First-principles data

compound, symmetry, case, theory, remark, result
a-GeO2, -, "reaction Ge-O + HCl → Ge-Cl + H-O of one molecule with one Ge-O bond, one site picked for a low-lying product, d(Ge–O) = 1.74 Å, ∠Ge–O–Ge = 136°, attacked Ge bound to 4 O, leaving O to 2 Ge", rev-vdW-DF2 on r²SCAN+rVV10 geometries, "barely checked against measurements; a learned potential made the glass; probably about 0.2 eV too low, to judge by coupled cluster on molecules; the attacked bond doesn't fully break", transition-state energy relative to the gas-phase molecule and pristine glass 0.24 eV; barrier to reaction from the molecule's energetically most favourable state beside the bond 0.67 eV
near-interface N dangling bond back-bonded to two Si for Si3N4 on polar Al0.25Ga0.75N faces, -, 5.3 Å into amorphous Si3N4 from interface 1 (metal-polar Al0.25Ga0.75N(0001)/Si3N4), HISS, one site in one model; the same calculation in HSE06 missed its lab check, "ε(+1/0) − E_VBM, Al0.25Ga0.75N 2.37 eV; ε(0/-1) − E_VBM, Al0.25Ga0.75N 2.55 eV"
V2AlC, P63/mmc, "MAX-phase structure, in tension along [2-1-10], other stresses relaxed", r2SCAN meta-GGA, "run without spin, though a magnetic state lies lower at the highest stress", volumetric strain at a tensile strain of 1% 0.6 %; volumetric strain at a tensile strain of 2.5% 1.4 %; volumetric strain at a tensile strain of 5% 2.7 %; volumetric strain at a tensile strain of 7.5% 4.0 %; volumetric strain at a tensile strain of 10% 5.3 %; volumetric strain at a tensile strain of 12.5% 6.5 %
clean Si(001)-2×1, -, "band of the Ge-C stretch of CH3 bonded to Ge (mixed with the twist of GeH2 bonded to C and Si; 2 modes per cell) at the reacting site after the step GeH3CH3(g) → GeH2CH3* + H* (at the two atoms of one dimer (bare Si and bare Si)), 2.4 nm² cell", rev-vdW-DF2, the product may have lower forms, average length of the stretching bonds 1.967 Å
Si–C bond-breaking reaction of SiF3-CH2Si(OH)3 (a cluster modeling SiC or SiCO) with F⁻ in water, -, "3 added explicit waters, c(etchant) = 1 mol/L, along the associative path", PBE0-D3(BJ)/SMD//B3LYP-D4, this method missed its lab check; the change with temperature is unreliable, per-bond log10 TST rate (rate in s⁻¹) for 1 M etchant at T = 80 °C -4.6
magnesium monoxide, -, "defect pair of a Mg vacancy and B incorporated on the Mg sublattice, q = -1, point group Cs", PBEsol at r²SCAN's lattice, -, average B–O bond length over 2 bonds to the defect B 1.392 Å
phosphorus diffusing through bulk copper, -, -, r2SCAN meta-GGA, this method missed its lab check, P–V pair migration energy (Cu sites) 0.62 eV; migration barrier of the P interstitial or interstitialcy 0.63 eV
pristine amorphous InGaZnO4, -, "etch step (*Br)(*O)2ZnBr → the surface without it + ZnBr2(g) (ZnBr2 leaving; once the site has reacted with 2 HBr), at the Zn that starts bonded to O at 1.92, O at 2.03, Br at 2.33 and Br at 2.63 Å, whose 1.92 Å bond breaks, whose 2.03 Å bond breaks, 1.16 nm² cell", HSE06-D3(BJ)//r²SCAN+rVV10, not checked against measurements; a higher saddle may lie on the way; it's only for a move to another site; one patch of a glass that a learned potential made; other bonds change too; the saddle covers only part of the step; the saddle may be that of another motion, "E_a 0.95 eV; reverse barrier height measured from the adsorbed product state 0.43 eV; overall E_a (max. rise from any state to a later one, incl. desorption) 2.23 eV"
amorphous In-Ga mixed oxide with a molar In-to-Ga ratio of 1:2, -, "In atom (neighbours O at 2.05, 2.11, 2.17, 2.17 and 2.24 Å; nearest metal Ga at 3.13 Å), defect-free quenched configuration #6", r²SCAN ΔSCF, not checked against measurements; a learned potential made the glass, core-electron binding energy shift ΔCEBE of In 3d from the In mean in the defect-free film 0.20 eV
Ge(111) terminated with one F per outermost Ge atom, -, "etch step Br2(g) → Br (on a further Ge) + Br (on the site's own Ge), with the surface's Ge-Ge and Ge-Ge (the named bond) parted (the first reaction of Br2 near the Ge-Ge back bond of (*Ge)2GeF2; once the site has reacted with 1 F2), periodic surface cell, 1.25 nm² in area", transition-state theory on rev-vdW-DF2//r²SCAN+rVV10, r2SCAN+rVV10 missed its lab check on barriers; an adsorbed atom starts beneath the surface; another bond may react more easily, "lg(r/s⁻¹) per free surface site at 25 °C, starting from the gas at a pressure of 1 Torr -6.4; lg(r/s⁻¹) per free surface site at 250 °C, starting from the gas at a pressure of 1 Torr -2.7; lg(r/s⁻¹) per free surface site at 600 °C, starting from the gas at a pressure of 1 Torr -0.7; log10 of the rate constant (s⁻¹) from the adsorbed state at 25 °C 0.8; log10 of the rate constant (s⁻¹) from the adsorbed state at 250 °C 5.8"
non-crystalline In–Ga–Zn oxide with [In]:[Ga]:[Zn] = 5:1:6, -, "O atom (bonded to 1 In and 3 Zn; 3.69 Å from the defect) at an O vacancy (charge +2; the missing O was bonded to 2 In and 1 Ga; nearest metals Ga at 1.8 Å, In at 2.4 Å, In at 2.6 Å, Zn at 3.2 Å and In at 3.5 Å)", r2SCAN meta-GGA, such values missed their lab check; a learned potential made the glass, ¹⁷O quadrupole coupling constant (C_Q) 3.16 MHz; electric field gradient asymmetry parameter 0.68
cubic diamond (carbon), -, "Ti on a lattice site, charge +1, spin 1/2, about C1 symmetry, nucleus: C with 4 C at 1.52 to 1.55 Å, 3.91 Å from the atom with the most spin", HSE06 hybrid DFT, -, ¹³C hyperfine tensor eigenvalue with the smallest absolute value 2.23 MHz; ¹³C hyperfine principal value A_2 (intermediate in magnitude) 2.36 MHz; principal ¹³C hyperfine coupling constant of largest magnitude 11.2 MHz; core-polarization contribution to the ¹³C isotropic hyperfine coupling constant -2.87 MHz